Simulation summary

Y₅Ir₃(100) slab (space group P4/ncc) | r2SCAN | electron work function: 3.22 eV
MoZn₅(151) slab (space group Cmmm) | r2SCAN | specific surface energy: 1.32 J m-2
Mg₃Ga₂O₆ (space group Pmc2₁) | HSE06 | calculated VBM–CBM gap: 4.82 eV
RaTiO₃ (space group R3m) | HSE06 | calculated VBM–CBM gap: 4.27 eV
Gd₈Lu₇ScO₂₄ (space group P1̄) | r2SCAN | density: 8.90 g/cm^3 | E_compound − E_competing phases: 44 meV atom⁻¹ | cohesive energy of the solid: 7.12 eV atom⁻¹
CuNb4Te2Se6 (space group P63mc) | r2SCAN | maximum local magnetic moment: 0.31 μ_B | magnetization: 0.00 T | Fermi-level spin polarization magnitude: 0.00 % | E(lowest non-FM order) − E(FM): -5 meV per magnetic atom
Ba₃(AsO₄)₂ (space group R3̄m) | HSE06 | calculated VBM–CBM gap: 6.33 eV
CuAuGa₂O₄ (space group P6̄m2) | r2SCAN | density: 8.40 g/cm^3 | E_compound − E_competing phases: 77 meV atom⁻¹ | cohesive energy of the solid: 4.46 eV atom⁻¹